DFT results

r²SCAN+rVV10 run on Fe2Ga2S5 [No. 164] finished: conduction-band density of states effective mass = 2.55 m0, effective electron mass m_n* in the direction of lowest mass = 1.47 m0, largest principal value of the conduction-band effective mass tensor = 6.79 m0, interband spacing to the next-higher band at the electron band edge = 0.10 eV, density of states effective mass of holes m_dh = 5.57 m0, m_h* along the lightest direction = 2.28 m0
r²SCAN+D4 run on GaAlI2Cl2 [C2] finished: net magnetization = 0.0 μB per atom